Computed values

According to MACE-MPA-0+D3(BJ) (machine-learned potential), cubic BeS4Zn3 in P-43m has a K_0 of 86 GPa. According to DFT-PBEsol, Zr2Pd3Ag in P4mm has a K_0 of 160 GPa. At the PET-OMat-S (machine-learned potential) level, tetragonal Co2LaN2Sr in P-4m2 shows a K_0 of 117 GPa. At the PET-OMat-S (machine-learned potential) level, double half-Heusler InNi2SbTi2 shows a K_0 of 119 GPa. According to DFT-r2SCAN, tetragonal ordered In0.2Al0.8Sb in I-4 has a K_0 of 53 GPa. According to DFT (LDA), cubic HI3Rb4 in Pm-3m has a K_0 of 14 GPa. At the PET-OMAD-S (machine-learned potential) level, monoclinic ordered PbS0.6Se0.4 in C2/m shows a K_0 of 51 GPa. At the PET-OMAD-S (machine-learned potential) level, tetragonal MoPt6Zn in P4/mmm shows a K_0 of 252 GPa. At the PET-OMat-S (machine-learned potential) level, orthorhombic AlGeNb2Si in Imm2 shows a K_0 of 147 GPa. At the DFT-r2SCAN level, cubic AlLa3O in Pm-3m shows a K_0 of 71 GPa. According to MACE-MPA-0 (machine-learned potential), tetragonal Ga2VZn in P4/mmm has a K_0 of 104 GPa. At the MACE-MPA-0 (machine-learned potential) level, tetragonal Fe2PSiY in I4mm shows a K_0 of 136 GPa.